DFT results

Within PET-OMat-S (machine-learned potential), Nb4InAlC2 (space group P-6m2) (remark: without LO-TO splitting) is found to have a top optical phonon of 632 cm⁻¹.